Simulation summary

compound & symmetry & case & experiment & theory & E$_{form}$ [eV atom⁻¹] \\
\hline
aluminum phosphide (AlP) & #45 & - & AlP (F-43m): formation enthalpy -166.5 kJ/mol (single crystal, 298 K) & r²SCAN & -0.69 \\
Ag$_2$BaMg$_3$ & #191 & - & - & r²SCAN & -0.20 \\
CaHf$_2$N$_4$Y & #74 & - & - & r²SCAN & -1.92 \\
Nb$_2$S$_6$Ti & #164 & - & - & vdW-DF3-opt2 & -1.23 \\
B$_2$Ta$_5$W$_4$ & #65 & non-spin-polarized & - & r²SCAN & -0.35 \\
Sc4SbI5 & C2/m & - & - & GGA-PBEsol & -1.05 \\
NbO$_{10}$VWZr & #3 & - & - & r2SCAN+rVV10 & -2.76 \\
K2Cu2ThS4 & C2/m & - & - & r2SCAN+rVV10 & -1.43 \\